Computed values

crystal & symmetry & system & theory & remark & result & experimental value \\
\hline
GeSi5N8 & Pm, monoclinic & - & AM05 & - & hole eff. mass (directional harmonic avg.) 1.041 m0 & - \\
Al4InN5 & R-3m, rhombohedral & under biaxial strain of -0.75% in the (0001) plane & AM05 & - & hole eff. mass (directional harmonic avg.) 0.682 m0; E(ε) − E(0) 1.918 meV per atom; average in-plane normal stress (+ tensile, − compressive) -4.661 GPa & - \\
wurtzite aluminum phosphide & - & lattice parameters set to GaP values & AM05 & - & hole eff. mass (directional harmonic avg.) 0.455 m0 & - \\
Si3Ge3N8 & Pm, monoclinic & under biaxial strain of -2.4% in the (001) plane & PBE & doubtful & hole eff. mass (directional harmonic avg.) 6.088 m0; E(ε) − E(0) 17.29 meV per atom & - \\
h-tungsten trioxide & P6/mmm, hexagonal & under +1.5% shear between [11-20] and [1-100] & PBE & doubtful & hole eff. mass (directional harmonic avg.) 1.917 m0 & - \\
Mg3Zn2S3Se2 & Cm & - & r²SCAN & doubtful & hole eff. mass (directional harmonic avg.) 0.765 m0 & - \\
ZrGeSi4N8 & I-4, tetragonal & - & PBE & doubtful & hole eff. mass (directional harmonic avg.) 2.179 m0 & - \\
Ge3Si5 & Cm, monoclinic & +1.5% uniaxial deformation along [100] & GFN1-xTB (tight binding) & doubtful: the gap is so narrow that the bands may be inverted & hole eff. mass (directional harmonic avg.) 0.192 m0 & - \\
TiHfMg2O6 & Fm-3m, cubic & - & PBE & doubtful & hole eff. mass (directional harmonic avg.) 1.511 m0 & - \\
gray selenium & - & under uniaxial strain of -2.25% in the [11-20] direction, other dimensions fixed & rev-vdW-DF2 & - & hole eff. mass (directional harmonic avg.) 0.223 m0; E(ε) − E(0) 1.699 meV per atom; uniaxial stress σ (positive in tension) -0.890 GPa & unstrained Se (trigonal, P3121): hole mass = 1.4 m_e (density-of-states) \\
InYN2 & Cm, monoclinic & - & r²SCAN & doubtful & hole eff. mass (directional harmonic avg.) 0.878 m0 & - \\
Ge2Si3 & Imm2, orthorhombic & -0.5% uniaxial deformation along [001] & r²SCAN & - & hole eff. mass (directional harmonic avg.) 0.173 m0; E(ε) − E(0) 0.237 meV per atom; uniaxial stress σ (positive in tension) -0.604 GPa & - \\